According to DFT (r2SCAN), Li₂PtAl₃O₆ (R-3m, no. 166) has an enthalpy of formation of -2.71 eV per atom. At the r2SCANh level, Mg2ZnN2 (I4/mmm) shows an enthalpy of formation of -0.60 eV per atom. According to DFT (r2SCAN), BaMn₂NHTe₂ (Imm2, no. 44) has an enthalpy of formation of -0.86 eV per atom. According to DFT (r2SCAN), post-perovskite CaIrO₃ has an enthalpy of formation of -1.90 eV per atom. According to rev-vdW-DF2, Sn3Te4 (R-3m) has an enthalpy of formation of -0.24 eV per atom. When As2Se3 (phase not stated) is measured, the formation enthalpy is -24.5 kcal/mol (298 K). At the DFT (r2SCAN) level, As₂Se₃ (Cmcm, no. 63) shows an enthalpy of formation of -0.08 eV per atom. At the DFT (r2SCAN) level, Al3(As4O6)(AsO4)3 (P-43n) shows an enthalpy of formation of -1.83 eV per atom. According to r2SCAN+U, TiNbO4 (P21) has an enthalpy of formation of -3.09 eV per atom.